Simulation summary

Within r2SCAN, La6PtZn5 in Cmmm is found to have a n(Zn 3d) per atom summed over filled states of 9.9 and an occupied Zn 3d band center relative to the Fermi level of -7.21 eV.
Within r2SCAN, Y2Ag2GeSi in P-6m2 is found to have a n(Y 4d) per atom summed over filled states of 2.0, an occupied Y 4d band center relative to the Fermi level of -2.71 eV, a n(Ag 4d) per atom summed over filled states of 9.7, an occupied Ag 4d band center relative to the Fermi level of -5.77 eV, a n(Ge 4s) per atom summed over filled states of 1.4 and an occupied Ge 4s band center relative to the Fermi level of -9.05 eV.